First-principles data

With LDA, we obtain for CaMg₂Ag₄ intermetallic in I4/mmm, no. 139 a ΔEf of -0.27 eV/atom.